Simulation summary

| Formula | Symmetry | Method | Remark | Energy released on O2 uptake [eV per molecule] |
|---|---|---|---|---|
| Er2NiBi2 | R3m | r²SCAN | the crystal is unstable | 11.05 |